Task: estimate the r²SCAN+rVV10 result for MgB2(10-11)/TiO2(100) [P42/mnm] (remark: this method failed a lab check: work of separation).
Answer: separation work 1.51 J/m²

Q: What does r2SCAN give for YGa2 deposited on InGaAs2(001)?
A: The energy per unit interface area is 0.07 J/m².

Task: estimate the HSE06 with r²SCAN's spin-orbit shift result for the MoTe2/WSi2N4 vdW heterojunction.
Answer: calculated E_g(WSi2N4) 2.730 eV and calculated E_g(MoTe2) 1.367 eV

Task: estimate the r²SCAN+rVV10 result for MnIr(110)/LaN(100) (remark: this method failed a lab check: work of separation).
Answer: separation work 2.42 J/m²

Q: What does r2SCAN give for ZrRu deposited on 6H-SiC(0001)?
A: The energy per unit interface area is 1.92 J/m².

Q: What does r²SCAN+rVV10 give for HfS2(0001)/cubic CdSe(110)?
A: The separation work is 0.22 J/m², the shortest interfacial contact distance is 3.32 Å and the interfacial dipole energy is -0.01 eV.

Task: estimate the r²SCAN+rVV10 result for FeRh(110)/MgF2(110).
Answer: shortest interfacial contact distance 2.16 Å and interfacial dipole energy 0.26 eV

Q: What does r2SCAN give for Lu3Si5 deposited on 4H-SiC(000-1)?
A: The energy per unit interface area is 1.29 J/m².

Q: What does r2SCAN give for Al segregated at the SiO2/Si(110) interface on the Si site, graded interface model (1.59·10¹⁴ at./cm²) (remark: a nearly equal site gives another shift; includes band bending; an idealized interface; this method failed its lab check)?
A: The upward shift of the SiO2 band edges relative to silicon caused by the dopant is 0.40 eV.

Task: estimate the r2SCAN result for RhSn2 deposited on Ge(001).
Answer: energy per unit interface area 0.78 J/m²

Task: estimate the r²SCAN+rVV10 with HSE06 band edges result for the LiTa3O8(110)/Ba3SiO5(112) interface.
Answer: barrier height for holes going from LiTa3O8 to Ba3SiO5 -3.24 eV and barrier height for electrons going from Ba3SiO5 to LiTa3O8 -3.27 eV

Q: What does r²SCAN+rVV10 with HSE06 band edges give for the GaP(110)/SiGe(110) interface, coincidence cell 2 (remark: this method missed its lab check)?
A: The barrier height for holes going from GaP to SiGe is -0.80 eV and the barrier height for electrons going from SiGe to GaP is 0.40 eV.

Task: estimate the r²SCAN+rVV10 result for Sc5Ge3(0001)/Te2O5(100).
Answer: shortest interfacial contact distance 1.88 Å and interfacial dipole energy -3.80 eV

Task: estimate the r²SCAN with HSE06 band edges result for RuB2 deposited on BeTe(001) (remark: this method failed its lab check).
Answer: n-type barrier height 1.63 eV and p-type barrier height 0.78 eV

Q: What does r²SCAN+rVV10 give for I-42d AgInSe2(103) on Cmcm CaSO4(001)?
A: The separation work is 0.27 J/m², the shortest interfacial contact distance is 2.49 Å and the interfacial dipole energy is 0.48 eV.

Task: estimate the r²SCAN+rVV10 with HSE06 band edges result for Cccm SrGa2Te4(010) on P-3m1 La2O2S(0001).
Answer: barrier height for holes going from SrGa2Te4 to La2O2S 1.15 eV and barrier height for electrons going from La2O2S to SrGa2Te4 -2.09 eV

Task: estimate the r²SCAN+rVV10 with HSE06 band edges result for the Cu3TaS4(100)/tetragonal ZrO2(001) interface.
Answer: barrier height for holes going from Cu3TaS4 to ZrO2 3.59 eV and barrier height for electrons going from ZrO2 to Cu3TaS4 0.74 eV

Task: estimate the r²SCAN+rVV10 with HSE06 band edges result for a PtSi(101)/cubic LaAlO3(110) stack (remark: this method failed a lab check: a barrier's change between two metals on one substrate).
Answer: n-type barrier height 1.20 eV and p-type barrier height 3.67 eV

Q: What does r2SCAN give for the a-Ga0.9Hf0.1O1.55/Ge7Sn interface (remark: a learned potential made the glass; this method failed its lab check)?
A: The insulator mass density ρ is 5.548 g/cc and the electronic contribution to the insulator's dielectric constant is 3.504.

Q: What does r²SCAN+rVV10 with HSE06 band edges give for P42/nmc Zn3P2(001) on Pnma LaBO3(100)?
A: The barrier height for holes going from Zn3P2 to LaBO3 is 3.40 eV and the barrier height for electrons going from LaBO3 to Zn3P2 is -2.16 eV.

Q: What does r²SCAN+rVV10 give for TiGe2(111)/BaO2H2(10-1)?
A: The shortest interfacial contact distance is 1.76 Å and the interfacial dipole energy is 2.01 eV.

Task: estimate the r²SCAN+rVV10 result for a Cu3Au(111)/GeO2(110) (rutile type) stack.
Answer: vertical distance across the interface 2.01 Å

Q: What does r²SCAN with HSE06 band edges give for Sc3Si5 deposited on Si(111), with segregated Se (remark: this method failed its lab check)?
A: The n-type barrier height is 0.22 eV and the p-type barrier height is 0.90 eV.

Q: What does r²SCAN+rVV10 give for P4/nmm BaHfN2(001) on I41/amd ScPO4(110)?
A: The separation work is 0.43 J/m², the shortest interfacial contact distance is 2.87 Å and the interfacial dipole energy is -1.75 eV.

Q: What does r²SCAN+rVV10 give for NaHoS2(0001)/YOF(0001)?
A: The separation work is 0.45 J/m², the shortest interfacial contact distance is 2.44 Å and the interfacial dipole energy is -0.96 eV.

Q: What does r²SCAN with hybrid band edges give for the a-Ta0.8Hf0.2O2.4/4H-SiC interface (remark: a learned potential made the glass; this method failed a lab check: barrier for electrons)?
A: The barrier height for electrons going from 4H-SiC to Ta0.8Hf0.2O2.4 is 0.452 eV.

Q: What does r²SCAN+rVV10 with HSE06 band edges give for Fm-3m SrF2(110) on I-42d CuGaSe2(110)?
A: The barrier height for holes going from SrF2 to CuGaSe2 is -5.09 eV and the barrier height for electrons going from CuGaSe2 to SrF2 is 2.62 eV.

Q: What does dielectric-dependent PBE0 give for the a-Y0.6La0.4O1.5/InAs interface (remark: a learned potential made the glass; this method failed its lab check)?
A: The calculated insulator band gap is 5.334 eV.

Task: estimate the r²SCAN+rVV10 with HSE06 band edges result for a Nb5Se4(110)/monoclinic HfO2(10-1) stack (remark: this method failed a lab check: a barrier's change between two metals on one substrate).
Answer: n-type barrier height 1.85 eV and p-type barrier height 3.82 eV

Task: estimate the r²SCAN+rVV10 result for Cmcm Zr3AlN(010) on F-43m ZnS(110) (remark: this method failed a lab check: work of separation).
Answer: separation work 2.66 J/m²

Task: estimate the r²SCAN+rVV10 result for CuInSe2(101)/CuInS2(101), coincidence cell 2.
Answer: separation work 1.35 J/m², shortest interfacial contact distance 2.24 Å and dipole at the interface -0.17 eV

Task: estimate the r²SCAN+rVV10 result for K(110)/Ir(110).
Answer: separation work 1.53 J/m², shortest interfacial contact distance 3.36 Å and work function difference (K minus Ir) -2.64 eV